First-principles data

SiHCl3 adsorbed on fluorinated bixbyite Y2O3(111), with 3.1 bridging F per nm², coverage 0.52 per nm², intact; r²SCAN+rVV10 (remark: at best metastable, as a reacted form is lower in r2SCAN+rVV10); surface distortion energy 1.47 eV; adsorbate deformation energy 3.32 eV; interaction energy of the strained adsorbate and surface in the distortion/interaction analysis -6.79 eV; nonlocal dispersion contribution to the adsorption energy -0.41 eV; adsorption-induced change in zero-point energy 0.03 eV; highest harmonic vibrational frequency of the adsorbate 2288 cm^-1
EtOH adsorbed on bare amorphous HfO2, associative (non-dissociative) adsorption at 0.84 nm⁻²; r²SCAN+rVV10 (remark: one small patch, and a learned potential made the glass; at best metastable, as a reacted form is lower in r2SCAN+rVV10); surface distortion energy 0.37 eV; adsorbate deformation energy 0.35 eV; interaction energy of the strained adsorbate and surface in the distortion/interaction analysis -2.72 eV; nonlocal dispersion contribution to the adsorption energy -0.31 eV
clean GaAs(110) with adsorbed Si2Cl6, associative (non-dissociative) adsorption at 0.74 nm⁻²; r²SCAN+rVV10 (remark: at best metastable, as a reacted form is lower in r2SCAN+rVV10); surface distortion energy 0.02 eV; adsorbate deformation energy 0.12 eV; interaction energy of the strained adsorbate and surface in the distortion/interaction analysis -0.75 eV; nonlocal dispersion contribution to the adsorption energy -0.47 eV
BMe3 adsorbed on Si(111), with one H on each top Si atom, associative (non-dissociative) adsorption at 0.87 nm⁻²; r²SCAN+rVV10; surface distortion energy 0.00 eV; adsorbate deformation energy 0.02 eV; interaction energy of the strained adsorbate and surface in the distortion/interaction analysis -0.27 eV; nonlocal dispersion contribution to the adsorption energy -0.21 eV
N2H4 on GaN(0001), top Ga atoms three-quarters OH-terminated and one-quarter H2O-terminated, associative (non-dissociative) adsorption at 0.95 nm⁻²; r²SCAN+rVV10 (remark: the slab has an unscreened polarization field; the surface is metastable, as it has a lower form; at best metastable, as a reacted form is lower in r2SCAN+rVV10); surface distortion energy 0.43 eV; adsorbate deformation energy 0.05 eV; interaction energy of the strained adsorbate and surface in the distortion/interaction analysis -1.33 eV; nonlocal dispersion contribution to the adsorption energy -0.18 eV; adsorption-induced change in zero-point energy 0.09 eV; highest harmonic vibrational frequency of the adsorbate 3545 cm^-1
C2H4 adsorbed on H-terminated Ge(100)-(2×1) with one H per dimer atom, associative (non-dissociative) adsorption at 0.78 nm⁻²; r²SCAN+rVV10 (remark: at best metastable, as a reacted form is lower in r2SCAN+rVV10); surface distortion energy 0.00 eV; adsorbate deformation energy 0.00 eV; interaction energy of the strained adsorbate and surface in the distortion/interaction analysis -0.17 eV; nonlocal dispersion contribution to the adsorption energy -0.13 eV; adsorption-induced change in zero-point energy 0.02 eV; highest harmonic vibrational frequency of the adsorbate 3219 cm^-1
InMe3 adsorbed on hydroxylated tetragonal SrTiO3(001), SrO-ended, with 3.3 OH that bridge two Sr and 3.3 lattice OH per nm², coverage 0.83 per nm², intact; r²SCAN+rVV10 (remark: the real surface's reconstruction is left out; the surface is metastable, as it has a lower form; a bond of the surface opens); surface distortion energy 0.34 eV; adsorbate deformation energy 0.30 eV; interaction energy of the strained adsorbate and surface in the distortion/interaction analysis -2.41 eV; nonlocal dispersion contribution to the adsorption energy -0.51 eV
Cl2 on hydroxylated wurtzite ZnO(0001) (5.6 bridging OH/nm²), associative (non-dissociative) adsorption at 0.92 nm⁻²; r²SCAN+rVV10 (remark: partly dissociated, with a bond stretched by over 18%; the slab has an unscreened polarization field; at best metastable, as a reacted form is lower in r2SCAN+rVV10; a bond of the surface opens); surface distortion energy 0.89 eV; adsorbate deformation energy 0.85 eV; interaction energy of the strained adsorbate and surface in the distortion/interaction analysis -2.95 eV; nonlocal dispersion contribution to the adsorption energy -0.26 eV; adsorption-induced change in zero-point energy 0.03 eV; highest harmonic vibrational frequency of the adsorbate 305 cm^-1
HCOOH on anatase TiO2(101) after fluorination to 5.2 terminal and 5.2 bridging F per nm², associative (non-dissociative) adsorption at 0.86 nm⁻²; r²SCAN+rVV10; surface distortion energy 0.98 eV; adsorbate deformation energy 0.10 eV; interaction energy of the strained adsorbate and surface in the distortion/interaction analysis -1.64 eV; nonlocal dispersion contribution to the adsorption energy -0.25 eV; adsorption-induced change in zero-point energy 0.08 eV; highest harmonic vibrational frequency of the adsorbate 3417 cm^-1
RuCp2 adsorbed on α-quartz SiO2(0001) with 9.7 F per nm², associative (non-dissociative) adsorption at 0.70 nm⁻²; r²SCAN+rVV10; surface distortion energy 0.01 eV; adsorbate deformation energy 0.01 eV; interaction energy of the strained adsorbate and surface in the distortion/interaction analysis -0.40 eV; nonlocal dispersion contribution to the adsorption energy -0.33 eV
Ru(C5H4C2H5)2 adsorbed on a bare Pd(111) slab, associative (non-dissociative) adsorption at 0.95 nm⁻²; r²SCAN+rVV10 (remark: partly dissociated, with a bond stretched by over 18%); surface distortion energy 0.22 eV; adsorbate deformation energy 5.59 eV; interaction energy of the strained adsorbate and surface in the distortion/interaction analysis -7.72 eV; nonlocal dispersion contribution to the adsorption energy -1.44 eV
GeH4 on free-standing single-layer h-BN, associative (non-dissociative) adsorption at 0.74 nm⁻²; r²SCAN+rVV10; surface distortion energy 0.00 eV; adsorbate deformation energy 0.00 eV; interaction energy of the strained adsorbate and surface in the distortion/interaction analysis -0.20 eV; nonlocal dispersion contribution to the adsorption energy -0.12 eV; adsorption-induced change in zero-point energy 0.02 eV; highest harmonic vibrational frequency of the adsorbate 2168 cm^-1